Simulation summary

| crystal | space group | case | theory | remark | result |
|---|---|---|---|---|---|
| rhombohedral K6YZr4Se10 | R-3m, no. 166 | - | r2SCAN+rVV10 | - | density 4.29 g/cm³; energy above competing phases 70 meV/atom; cohesive energy 4.47 eV/atom; states at Fermi level 0.43 per eV per atom |
| monoclinic Sm4Re3Al5 | P2_1, no. 4 | - | r²SCAN | - | volume 19.9 Å³ per atom |
| tetragonal ZrTaS | P4/nmm, no. 129 | (001) slab, slab: large | learned potential, on a structure that it relaxed and DFT didn't | - | adsorption energy of O by a learned potential, on a structure that it relaxed and DFT didn't 1.28 eV |
| arsenopyrite-type RuSbS | - | - | DD-RSH-CAM with spin-orbit coupling | - | calculated excess of the least direct gap over the band gap by DD-RSH-CAM 0.19 eV |
| cubic LiAuAl2 | Fm-3m, no. 225 | - | r²SCAN | - | formation energy -0.38 eV per atom |
| orthorhombic Zn2Ta2NF11 | Fmmm, no. 69 | NM calculation | HSE06 | - | calculated least direct gap 5.09 eV; density 4.70 g/cm³ |
| monoclinic La2FeGaO6 | P2_1/c, no. 14 | - | HSE06 | - | net magnetic moment 0.00 μB per atom |
| Ca7PdGa16Se16S16 | P2 | - | r2SCANh | - | density 4.08 g/cm³; energy above competing phases 41 meV/atom |
| Zr3Ni6Si2 | Im-3m | - | r²SCAN | - | density 7.55 g/cm³; energy above competing phases 9 meV/atom; cohesive energy 5.62 eV/atom; states at Fermi level 0.78 per eV per atom |
| tetragonal KLa4Pd15 | P4/mmm, no. 123 | - | r²SCAN | - | volume 18.5 Å³ per atom |
| rhombohedral perovskite potassium niobium oxide | - | - | HSEsol | - | calculated band gap 3.63 eV |
| cubic TmMgAu2 | Fm-3m, no. 225 | - | r²SCAN | 4f moments left out | net magnetic moment 0.00 μB per atom |
| tetragonal K2Nb4WO9 | P4mm, no. 99 | - | r²SCAN | - | density 6.35 g/cm³; energy above competing phases 110 meV/atom; cohesive energy 6.25 eV/atom; states at Fermi level 0.23 per eV per atom |
| monoclinic Sc2TiN3 | C2/m, no. 12 | - | r²SCAN | - | formation energy -2.10 eV per atom |
| monoclinic GdAg14Cd6InSn6Te14Se14 | C2, no. 5 | - | r2SCAN+rVV10 | - | density 5.99 g/cm³; energy above competing phases 72 meV/atom; cohesive energy 3.08 eV/atom |
| GaAlB2O6 | C2/c | - | r²SCAN | - | volume 8.3 Å³ per atom |
| tetragonal CaY4Cu4Zn | P4/m, no. 83 | - | r²SCAN | - | bulk modulus 64 GPa |
| InCrNbO7 | R-3 | - | r2SCAN+rVV10 | - | formation energy -2.13 eV per atom |
| tetragonal TaIr5Zn2 | I4/mmm, no. 139 | - | r²SCAN | - | shear modulus 144 GPa; Young's modulus 367 GPa |
| rhombohedral Cs12HfSiTe2F16 | R-3m, no. 166 | - | r2SCAN+rVV10 | - | net magnetic moment 0.00 μB per atom |
| orthorhombic TiRh3Al2 | Cmmm, no. 65 | - | r2SCAN-L | - | magnetisation 0.00 T; size of the spin polarisation at Fermi level 0.00 % |
| RhZr2Te6 | P-3m1 | - | r²SCAN | - | shear modulus 15 GPa; Young's modulus 38 GPa |
| tetragonal KLiS | P4/nmm, no. 129 | - | HSEsol | - | net magnetic moment 0.00 μB per atom |
| tetragonal KIr4Al3Sn | P4/nmm, no. 129 | - | r2SCAN+rVV10 | with spin-orbit coupling | energy above competing phases 32 meV/atom |